Calculated properties

| Compound | Symmetry | Theory | Calculated E_g (direct) [eV] |
|---|---|---|---|
| nickel(II) selenate | Cmcm | HSE06 | 4.74 |